First-principles data

| crystal | space group | system | method | minimum P–C interatomic distance in charge state +2 [Å] | minimum P–C interatomic distance in charge state +1 [Å] | minimum P–C interatomic distance in charge state 0 [Å] |
|---|---|---|---|---|---|---|
| 3C-SiC | F-43m | interstitial P | HSE06 | 1.75 | 1.74 | 1.74 |